| compound | case | method | remark | result |
|---|---|---|---|---|
| unsupported 6-cation-layer Hf0.5Zr0.5O2 (001) slab cleaved from the monoclinic P21/c phase | alternating Hf/Zr planes, under +1.5% in-plane biaxial strain, no adsorbates | r2SCAN+rVV10 | not checked against measurements | average bond length of 2-fold coordinated O at the surface with the lower vacuum level 2.05 Å; average Bader charge of O bonded to 2 cations at the surface with the lower vacuum level -1.28 e; average bond length of 3-fold coordinated O at the surface with the lower vacuum level 2.06 Å; average Bader charge of O bonded to 3 cations at the surface with the lower vacuum level -1.28 e; average bond length of 4-fold coordinated O at the surface with the lower vacuum level 2.26 Å; average Bader charge of O bonded to 4 cations at the surface with the lower vacuum level -1.37 e |
| unsupported 6-cation-layer HfO2 (010) slab cleaved from the monoclinic P21/c phase | adsorbate-free (1 × 2) surface unit cell | r2SCAN+rVV10 | not checked against measurements | mean cation–O bond length for 2-coordinate O at the surface 1.98 Å; avg. Bader charge of surface O (CN = 2) -1.24 e; mean cation–O bond length for 4-coordinate O at the surface 2.22 Å; avg. Bader charge of surface O (CN = 4) -1.37 e |